Crystal	System	Theory	Remark	Binding energy of occupied level 25, counted from the highest, with levels of like energy grouped [eV]	Binding energy of occupied level 26, counted from the highest, with levels of like energy grouped [eV]	Binding energy of occupied level 27, counted from the highest, with levels of like energy grouped [eV]
gaseous Mn(MeCp)(CO)2	name: dicarbonyl(methylcyclopentadienyl)manganese	G0W0@ωB97X-D3(BJ)//ωB97X-D3(BJ)	not checked against measurements; a ground state's spin is unsure	24.1	27.2	34.2